{"compound": "Sr4AuIn3", "space_group": "#25", "method": "HSE12", "volume [Å³/atom]": 35}
{"compound": "Pb2SnS3", "space_group": "Pmmn", "method": "DFT-LDA", "volume [Å³/atom]": 25}